{"compound": "ZrF4(-111) in the β phase", "system": "reaction Zr(NMe2)* + 3 F* → Zr vacancy + ZrF3(NMe2)(g) at a top Zr atom (originally bonded to 6 F), 1.80 nm² supercell", "method": "HSE06-D3(BJ)//r2SCAN+rVV10", "remark": "not checked against measurements", "desorption energy of the volatile etch product [eV]": 2.75}
{"compound": "β-Ga2O3", "space_group": "C2/m", "system": "Co on Ga's site, charge -1, spin 3/2, on the Ga site with 6 O at a mean 2.00 Å, about Cs symmetry, nucleus: O with 3 Ga at 1.84 to 2.03 Å and 1 Co at 2.09 Å, 2.09 Å from the atom with the most spin, mean of 3 alike", "method": "r2SCAN on HSE06 geometries", "atomic spin population (Voronoi partitioning) [electrons]": 0.040}